r²SCAN run on MnPbSb2O8 (Cmmm, #65) finished: bulk modulus = 147 GPa
LDA run on ordered Ga0.5Al0.5Ni (Fm-3m, #225) finished: bulk modulus = 180 GPa
PET-MAD-S 1.6 (machine-learned potential) run on Hg2Cd2S2TeSe (P4/mmm) finished: bulk modulus = 62 GPa
PET-OMAD-S (machine-learned potential) run on HfRuGe (P-6m2, #187), on the lattice of NbRuGe finished: bulk modulus = 234 GPa
MACE-MPA-0 (machine-learned potential) run on ZrHfMoN3 (I4mm, #107) finished: bulk modulus = 289 GPa
HSE run on Rb2SnBr2I2 (I4/mmm, #139) finished: bulk modulus = 14 GPa
MACE-MPA-0 (machine-learned potential) run on Sr3Al3Ge2NbO14 (P321) finished: bulk modulus = 92 GPa
GGA-PBEsol run on VFeCoAg (Pmmm) (remark: doubtful) finished: bulk modulus = 181 GPa
PET-OMat-S (machine-learned potential) run on Li8Zn (I4/mmm) finished: bulk modulus = 17 GPa
PET-OMat-S (machine-learned potential) run on Na3NbSe2Te2 (Fmm2, #42) finished: bulk modulus = 17 GPa
HSE12 run on Y2AuPt3 (P4mm, #99) finished: bulk modulus = 123 GPa
GGA-PBEsol run on MgRh2S4 (Fd-3m), on the lattice of MnRh2S4 finished: bulk modulus = 147 GPa
MACE-MPA-0 (machine-learned potential) run on Rb5CuAs2 (R-3m, #166) finished: bulk modulus = 15 GPa
PET-OMat-S (machine-learned potential) run on Ba2SrPbTe4 (P2/m, #10), on the lattice of Ba2SrCaTe4 finished: bulk modulus = 33 GPa
PET-MAD-S 1.6+D3(BJ) (machine-learned potential) run on HfNAt (Pmmn, #59) finished: bulk modulus = 43 GPa
PBEsol+D3 run on boron iodide (P63/m, #176), at 8 GPa finished: bulk modulus = 49 GPa